Q: What does DFT (r2SCAN) give for the barium silver niobium oxide Ba$_{3}$AgNb$_{2}$O$_{9}$ (C2/m, no. 12) (remark: has imaginary modes)?
A: The lowest phonon frequency ω$_{min}$ (imaginary shown as negative) is -40 cm⁻¹, the phonon cut-off frequency ν$_{max}$ is 810 cm⁻¹ and the highest LO phonon frequency at Γ is 809 cm⁻¹.

Q: What does DFT (r2SCAN) give for K3LuSi2O7 (P63/mmc) (remark: has imaginary modes)?
A: The lowest phonon frequency ω$_{min}$ (imaginary shown as negative) is -34 cm⁻¹, the phonon cut-off frequency ν$_{max}$ is 1103 cm⁻¹ and the highest LO phonon frequency at Γ is 1103 cm⁻¹.

Q: What does r2SCAN+U give for the strontium niobium vanadium oxide Sr$_{3}$NbV$_{2}$O$_{9}$ (P2, no. 3) (remark: has imaginary modes)?
A: The lowest phonon frequency ω$_{min}$ (imaginary shown as negative) is -63 cm⁻¹ and the phonon cut-off frequency ν$_{max}$ is 819 cm⁻¹.

Task: estimate the r2SCAN+rVV10 result for SrLaAsO (Pmc21) (remark: has imaginary modes).
Answer: lowest phonon frequency ω$_{min}$ (imaginary shown as negative) -13 cm⁻¹, phonon cut-off frequency ν$_{max}$ 428 cm⁻¹ and highest LO phonon frequency at Γ 414 cm⁻¹

Q: What does r2SCAN+U give for MnInTeO$_{6}$ (Pc, no. 7) (remark: has imaginary modes)?
A: The lowest phonon frequency ω$_{min}$ (imaginary shown as negative) is -27 cm⁻¹, the phonon cut-off frequency ν$_{max}$ is 771 cm⁻¹ and the highest LO phonon frequency at Γ is 771 cm⁻¹.

Q: What does DFT (r2SCAN) give for CaScO(AsO$_{4}$) (C2/c, no. 15) (remark: has imaginary modes)?
A: The lowest phonon frequency ω$_{min}$ (imaginary shown as negative) is -14 cm⁻¹, the phonon cut-off frequency ν$_{max}$ is 890 cm⁻¹ and the highest LO phonon frequency at Γ is 888 cm⁻¹.

Task: estimate the r2SCAN+rVV10 result for the copper gold indium selenide CuAuIn$_{2}$Se$_{4}$ (I$\bar{4}$2m, no. 121) (remark: has imaginary modes).
Answer: lowest phonon frequency ω$_{min}$ (imaginary shown as negative) -27 cm⁻¹

Task: estimate the r2SCAN+U+rVV10 result for Fe(CO$_{3}$)(O$_{2}$) (P1, no. 1) (remark: has imaginary modes).
Answer: lowest phonon frequency ω$_{min}$ (imaginary shown as negative) -38 cm⁻¹, phonon cut-off frequency ν$_{max}$ 1572 cm⁻¹ and highest LO phonon frequency at Γ 1551 cm⁻¹